r²SCAN gives Li2ZnW2O8 in P-1 a specific heat at constant volume at 298 K of 0.416 kJ/(kg K).

r²SCAN predicts that Ba2TiO4 in P21/c has a specific heat at constant volume at 298 K of 0.371 kJ/(kg K).

r2SCAN+rVV10 predicts that K₂S₂SeTh in C2/m, No. 12 has a specific heat at constant volume at 298 K of 0.314 kJ/(kg K).

r2SCAN+rVV10 predicts that CdMg₂Se₅Zn₂ in Imm2, No. 44 has a specific heat at constant volume at 298 K of 0.341 kJ/(kg K).

r2SCAN+rVV10 gives MgSnAsP in I212121 a specific heat at constant volume at 298 K of 0.364 kJ/(kg K).

r²SCAN predicts that OPrSbZn in P4/nmm, No. 129 has a specific heat at constant volume at 298 K of 0.266 kJ/(kg K).

r²SCAN predicts that BaGeN₄Y₂ in Cmcm, No. 63 has a specific heat at constant volume at 298 K of 0.365 kJ/(kg K).

r²SCAN predicts that AgF₄Zn in P2₁/c, No. 14 has a specific heat at constant volume at 298 K of 0.530 kJ/(kg K).

r2SCAN+rVV10 predicts that Bi3InS6 in Cmc21 has a specific heat at constant volume at 298 K of 0.251 kJ/(kg K).

r2SCAN+U predicts that O₆SrW₂ in C2/m, No. 12 has a specific heat at constant volume at 298 K of 0.309 kJ/(kg K).

r2SCAN+U predicts that NiSeO₃·2H₂O in P2₁/c, No. 14 has a specific heat at constant volume at 298 K of 0.711 kJ/(kg K).

r²SCAN gives IrAsTe in P213 a specific heat at constant volume at 298 K of 0.178 kJ/(kg K).